Compound & Symmetry & Case & Theory & Remark & Result \\
\hline
In3Se2S2 & C2/m & -1.5% biaxial strain in the (001) plane & r2SCAN meta-GGA & - & a-axis lattice constant 12.72 Å; length of lattice vector b 3.828 Å; cell length c 6.841 Å; density ρ 5.708 g/cm³; mean distance to the closest neighbouring atom 2.692 Å; min. In–1NN distance 2.688 Å \\
Na2RbBN2 & I4/mmm & - & SCAN & doubtful & directional harmonic mean hole mass ⟨1/m_h*⟩⁻¹ 2.348 mₑ \\
ordered Ti0.5Hf0.5Cr2 & F-43m & - & MS-PBEl & - & density of states N(E) averaged over approximately E_F ± 0.2 eV 0.568 states/eV per atom \\
AgLuBa2O4 & P4/mmm & - & DFT (PBEsol) & - & C13 32.04 GPa; C33 215.0 GPa; C44 2.86 GPa; ν_VRH 0.372 \\